{"compound": "rhombohedral Al3InSb3As", "space_group": "#160", "method": "HSE06+D3(BJ)", "remark": "doubtful: it includes the strain energy of another functional's geometry", "energy of mixing from Al3InSb4 and Al3InAs4 in the P-43m structure [meV/atom]": 22.38}